1. MnSr2O2Cl2 in I4/mmm, uniaxial strain ε = -1.6% along [001]: PET-OMat-S (machine-learned potential) (remark: without LO-TO splitting) highest-frequency Γ mode without LO–TO splitting 493 cm⁻¹
2. PdTa2 in P4/nmm, +2.25% [001]/[100] shear strain: r2SCAN wavenumber of the lowest-lying optical phonon at the Brillouin zone centre (negative if imaginary) 80.49 cm⁻¹
3. Zr3BC3 in P4/mmm: HSE06 ΔE_f -0.9 eV per atom
4. NiPtAl2 in P4/mmm: PBEsol (remark: without LO-TO splitting) highest-frequency Γ mode without LO–TO splitting 344 cm⁻¹